Within DFT (r2SCAN), RbCuSe4 in P212121 is found to have a calculated density of 4.61 g cm⁻³, a signed distance to the hull of all other phases (positive above) of -12 meV per atom and an E_coh of 2.95 eV atom⁻¹.